First-principles data

We ran PBEsol on L12 UPb3 and found that its volumetric mass density is 13.42 g/cm³, its mean nearest-neighbour distance is 3.350 Å, its cell parameter a is 4.738 Å and its ⟨d⟩ from the Pb site to its 12 NNs is 3.350 Å. As measured, it has a density of 12.98 g/cm³ (AuCu3 type, calculated from X-ray lattice constant) and a = 4.791 Å (298 K, X-ray diffraction).
When BaPbSnBiO6 (F-43m) is calculated with r²SCAN, the volumetric mass density is 8.388 g/cm³, the mean nearest-neighbour distance is 2.255 Å, the cell parameter a is 8.473 Å and the ⟨d⟩ from the Pb site to its 12 NNs is 2.996 Å.